At the EV93 level, the (110) surface of tetragonal RbCl$_2$F (space group No. 123) (t$_{film}$ = 16.8 Å) shows an EA of 3.10 eV.
At the DFT (r2SCAN) level, a sheet of In2ZrI6 (space group R-3) (1 layer) shows an EA of 4.13 eV.
At the hybrid DFT (HSE06) level, the (100) surface of tetragonal BaLaS$_2$F (space group No. 129) (t$_{film}$ = 8.3 Å) shows an EA of 3.23 eV.
At the BEEF-vdW level, the (100) surface of tetragonal In$_4$AlP$_3$Sb$_2$ (space group No. 119) (t$_{film}$ = 4.3 Å) shows an EA of 4.00 eV.
At the DFT (PBEsol) level, the (100) surface of AgAlS2 (space group Pna21) (13.2 Å film) shows an EA of 4.29 eV.
At the DFT (r2SCAN) level, the (010) surface of LaNb2O6 (space group C2/m) (8.1 Å film) shows an EA of 3.01 eV.
At the HSEsol level, the (11$\bar{2}$0) surface of trigonal Pb$_2$SnS$_2$Te (space group No. 164) (t$_{film}$ = 8.5 Å) shows an EA of 3.35 eV.
According to r2SCAN+SOC, the (100) surface of orthorhombic Ga$_5$NAs$_4$ (space group No. 44) (t$_{film}$ = 7.7 Å) has an EA of 3.85 eV.